Simulation summary

compound; theory; remark; log10 of the forward rate coefficient in s⁻¹ at 200 °C; log10 of the forward rate coefficient in s⁻¹ at 300 °C; log10 of the forward rate coefficient in s⁻¹ at 400 °C; base-10 logarithm of the per-site reverse rate constant in s⁻¹ at 300 °C and unit coverages; log₁₀ of the surface reaction probability per collision from the gas phase at 300 °C
the reaction HN(CH3)2* → N(CH3)2* + H* on Al-terminated RuAl(100); harmonic transition-state theory on rev-vdW-DF2; this method missed its lab check on barriers; 5.3; 6.7; 7.8; 4.7; -1.0